Calculated properties

Calculations on the dication [Fe(C4H5NO2)(OH)(H2O)4]²⁺ in water (octahedral, sextet, ligand bound by 1 carbonyl O, protonated at amide N; ligand, in any protonation state: succinimidate) with ωB97M-V/SMD//B3LYP-D4 with no outer waters yield a q_IAO(Fe) of 1.92 e, an intrinsic atomic orbital charge on the succinimidate ligand of 0.12 e, an IAO group charge averaged over the water ligands of 0.12 e, an IAO charge on the hydroxide ligand of -0.53 e, an IAO charge on the most positive H of 0.449 e and a spin population ρs(Fe) of 4.32.

Calculations on the uncharged aqueous species [Fe(CN)3(H2O)3] (octahedral, doublet, ligand bound by 3 C; ligand, in any protonation state: cyanide) with ωB97M-V/SMD//B3LYP-D4 with no outer waters yield a q_IAO(Fe) of 1.17 e, an average IAO charge per CN ligand of -0.57 e, an IAO group charge averaged over the water ligands of 0.18 e, an IAO charge on the most positive H of 0.448 e and a spin population ρs(Fe) of 1.09.

With ωB97M-V/SMD//B3LYP-D4 with no outer waters, we obtain for FeCl3(H2O)2⁻ (aq) (trigonal bipyramidal, quintet) a q_IAO(Fe) of 1.28 e, a mean IAO partial charge on the Cl ligands of -0.79 e, an IAO group charge averaged over the water ligands of 0.05 e, an IAO charge on the most positive H of 0.418 e and a spin population ρs(Fe) of 3.74.

With ωB97M-V/SMD//B3LYP-D4 with no outer waters, we obtain for FeCl2(OH)(H2O)⁻ (aq) (distorted tetrahedral, quintet) a q_IAO(Fe) of 1.29 e, a mean IAO partial charge on the Cl ligands of -0.80 e, an IAO charge on the hydroxide ligand of -0.76 e, an IAO charge on the water ligand of 0.08 e, an IAO charge on the most positive H of 0.432 e and a spin population ρs(Fe) of 3.73.

With ωB97M-V/SMD//B3LYP-D4 with no outer waters, we obtain for the dication [Fe(NCS)(H2O)5]²⁺ in water (octahedral, sextet, ligand bound by 1 N; ligand, in any protonation state: thiocyanate) a q_IAO(Fe) of 1.94 e, a Σq_IAO over the NCS ligand of -0.61 e, an IAO group charge averaged over the water ligands of 0.14 e, an IAO charge on the most positive H of 0.453 e and a spin population ρs(Fe) of 4.34.

Calculations on aqueous [Fe(NH3)(H2O)5]²⁺ (octahedral, quintet) with ωB97M-V/SMD//B3LYP-D4 with no outer waters yield a q_IAO(Fe) of 1.43 e, an intrinsic atomic orbital charge on the ammonia ligand of 0.14 e, an IAO group charge averaged over the water ligands of 0.09 e, an IAO charge on the most positive H of 0.434 e and a spin population ρs(Fe) of 3.79.

Calculations on aqueous [Fe(OH)(H2O)5]²⁺ (octahedral, sextet) with ωB97M-V/SMD//B3LYP-D4 with no outer waters yield a q_IAO(Fe) of 1.92 e, an IAO group charge averaged over the water ligands of 0.12 e, an IAO charge on the hydroxide ligand of -0.53 e, an IAO charge on the most positive H of 0.449 e and a spin population ρs(Fe) of 4.31.

Calculations on aqueous [Fe(CH3N5)(OH)(H2O)4]²⁺ (octahedral, sextet, ligand bound by 1 ring N, protonated at ring N; ligand, in any protonation state: 5-aminotetrazolate) with ωB97M-V/SMD//B3LYP-D4 with no outer waters yield a q_IAO(Fe) of 1.90 e, an intrinsic atomic orbital charge on the 5-aminotetrazolate ligand of 0.18 e, an IAO group charge averaged over the water ligands of 0.11 e, an IAO charge on the hydroxide ligand of -0.53 e, an IAO charge on the most positive H of 0.447 e and a spin population ρs(Fe) of 4.31.

Calculations on aqueous [Fe(OH)2(H2O)3] (distorted trigonal bipyramidal, quintet) with ωB97M-V/SMD//B3LYP-D4 with no outer waters yield a q_IAO(Fe) of 1.37 e, an IAO group charge averaged over the water ligands of 0.07 e, a mean partial charge per coordinated hydroxide in the intrinsic atomic orbital basis of -0.79 e, an IAO charge on the most positive H of 0.431 e and a spin population ρs(Fe) of 3.75.

Calculations on Fe(C3H2O4)(H2O)4⁺ (aq) (octahedral, sextet, ligand bound by 2 carboxyl O; ligand, in any protonation state: malonate) with ωB97M-V/SMD//B3LYP-D4 with no outer waters yield a q_IAO(Fe) of 1.94 e, an intrinsic atomic orbital charge on the malonate ligand of -1.44 e, an IAO group charge averaged over the water ligands of 0.12 e, an IAO charge on the most positive H of 0.448 e and a spin population ρs(Fe) of 4.34.

With ωB97M-V/SMD//B3LYP-D4 with no outer waters, we obtain for Fe(C4H5NO4)(H2O)3⁺ (aq) (octahedral, sextet, ligand bound by 1 amine N and 2 carboxyl O; ligand, in any protonation state: iminodiacetate) a q_IAO(Fe) of 1.92 e, an intrinsic atomic orbital charge on the iminodiacetate ligand of -1.29 e, an IAO group charge averaged over the water ligands of 0.13 e, an IAO charge on the most positive H of 0.451 e and a spin population ρs(Fe) of 4.32.

With ωB97M-V/SMD//B3LYP-D4 with no outer waters, we obtain for the dication [Fe(C2H8N2)(H2O)4]²⁺ in water (octahedral, quintet, ligand bound by 2 amine N; ligand, in any protonation state: ethylenediamine) a q_IAO(Fe) of 1.41 e, an intrinsic atomic orbital charge on the ethylenediamine ligand of 0.25 e, an IAO group charge averaged over the water ligands of 0.09 e, an IAO charge on the most positive H of 0.435 e and a spin population ρs(Fe) of 3.78.

Calculations on aqueous [Fe(NH3)2(OH)(H2O)3]²⁺ (octahedral, sextet) with ωB97M-V/SMD//B3LYP-D4 with no outer waters yield a q_IAO(Fe) of 1.88 e, an IAO fragment charge averaged over the NH3 ligands of 0.18 e, an IAO charge on the hydroxide ligand of -0.56 e, an IAO group charge averaged over the water ligands of 0.11 e, an IAO charge on the most positive H of 0.442 e and a spin population ρs(Fe) of 4.29.

Calculations on the uncharged aqueous species [Fe(OH)3(H2O)3] (distorted octahedral, sextet) with ωB97M-V/SMD//B3LYP-D4 with no outer waters yield a q_IAO(Fe) of 1.85 e, an IAO group charge averaged over the water ligands of 0.08 e, a mean partial charge per coordinated hydroxide in the intrinsic atomic orbital basis of -0.69 e, an IAO charge on the most positive H of 0.428 e and a spin population ρs(Fe) of 4.26.

With ωB97M-V/SMD//B3LYP-D4 with no outer waters, we obtain for Fe(C2O4)(H2O)4⁺ (aq) (octahedral, sextet, ligand bound by 2 carboxyl O; ligand, in any protonation state: oxalate) a q_IAO(Fe) of 1.95 e, an intrinsic atomic orbital charge on the oxalate ligand of -1.48 e, an IAO group charge averaged over the water ligands of 0.13 e, an IAO charge on the most positive H of 0.452 e and a spin population ρs(Fe) of 4.35.

With ωB97M-V/SMD//B3LYP-D4 with no outer waters, we obtain for the uncharged aqueous species [Fe(CN)2(H2O)4] (octahedral, quintet, ligand bound by 2 C; ligand, in any protonation state: cyanide) a q_IAO(Fe) of 1.35 e, an average IAO charge per CN ligand of -0.83 e, an IAO group charge averaged over the water ligands of 0.08 e, an IAO charge on the most positive H of 0.429 e and a spin population ρs(Fe) of 3.79.

Calculations on aqueous [Fe(S2O3)(H2O)5]⁺ (octahedral, sextet, ligand bound by 1 S; ligand, in any protonation state: thiosulfate) with ωB97M-V/SMD//B3LYP-D4 with no outer waters yield a q_IAO(Fe) of 1.81 e, a Σq_IAO over the S2O3 ligand of -1.32 e, an IAO group charge averaged over the water ligands of 0.10 e, an IAO charge on the most positive H of 0.449 e and a spin population ρs(Fe) of 4.26.

With ωB97M-V/SMD//B3LYP-D4 with no outer waters, we obtain for Fe(OH)3(H2O)⁻ (aq) (distorted tetrahedral, quintet) a q_IAO(Fe) of 1.34 e, a mean partial charge per coordinated hydroxide in the intrinsic atomic orbital basis of -0.80 e, an IAO charge on the water ligand of 0.06 e, an IAO charge on the most positive H of 0.428 e and a spin population ρs(Fe) of 3.72.

With ωB97M-V/SMD//B3LYP-D4 with no outer waters, we obtain for the dication [Fe(C2H4NO2)(H2O)4]²⁺ in water (octahedral, sextet, ligand bound by 1 O on N and 1 carbonyl O, protonated at amide N; ligand, in any protonation state: acetohydroxamate) a q_IAO(Fe) of 1.81 e, an intrinsic atomic orbital charge on the acetohydroxamate ligand of -0.30 e, an IAO group charge averaged over the water ligands of 0.12 e, an IAO charge on the most positive H of 0.449 e and a spin population ρs(Fe) of 4.20.

Calculations on the dication [Fe(C3H7NO2)(OH)(H2O)4]²⁺ in water (octahedral, sextet, ligand bound by 1 carboxyl O, protonated at amine N; ligand, in any protonation state: β-alaninate) with ωB97M-V/SMD//B3LYP-D4 with no outer waters yield a q_IAO(Fe) of 1.91 e, an intrinsic atomic orbital charge on the β-alaninate ligand of 0.29 e, an IAO group charge averaged over the water ligands of 0.09 e, an IAO charge on the hydroxide ligand of -0.57 e, an IAO charge on the most positive H of 0.444 e and a spin population ρs(Fe) of 4.32.

With ωB97M-V/SMD//B3LYP-D4 with no outer waters, we obtain for aqueous [Fe(C3H4N2)(H2O)5]³⁺ (octahedral, sextet, ligand bound by 1 ring N, protonated at ring N; ligand, in any protonation state: pyrazole) a q_IAO(Fe) of 1.99 e, an intrinsic atomic orbital charge on the pyrazole ligand of 0.24 e, an IAO group charge averaged over the water ligands of 0.15 e, an IAO charge on the most positive H of 0.459 e and a spin population ρs(Fe) of 4.39.